Computed values

HSE06 + Boltzmann transport with a constant relaxation time gives cementite-type Pd3Si (r2SCAN-relaxed structure, c < a < b) (remark: the same calculation in r2SCAN missed its lab check on Hall coefficients for a constant mean free path) an ordinary weak-field Hall coefficient at 295 K (negative if electron-like) (field along a) of 11.6 ×10⁻¹⁰ m³/C, an ordinary weak-field Hall coefficient at 295 K (negative if electron-like) (field along b) of -10.9 ×10⁻¹⁰ m³/C, an ordinary weak-field Hall coefficient at 295 K (negative if electron-like) (field along c) of 7.83 ×10⁻¹⁰ m³/C and an ordinary weak-field Hall coefficient at 295 K (negative if electron-like) (averaged over directions) of 2.85 ×10⁻¹⁰ m³/C.